Compound, Symmetry, System, Method, Scalar surface stress ½ Tr f (positive if tensile) [N/m]
YSc₂Mg₆, "P6/mmm, #191", "(0001)-oriented surface, outermost layer half a layer of YSc₂, subsurface 6 Mg", r2SCAN meta-GGA, 0.2
Ba₂AgTeO₆, "I4/m, #87", "(001)-oriented surface, outermost layer half a layer of Ba, subsurface O", r2SCAN meta-GGA, -0.3